First-principles data

crystal  space group  case  theory  remark  ⟨v<sub>F</sub>⟩ [10⁵ m/s]
ZrN  P6<sub>3</sub>/mmc  under biaxial strain of -1% in the (11-20) plane  LDA  doubtful  4.930
HfTiSi<sub>2</sub>  Cmmm  -  LDA  doubtful  4.132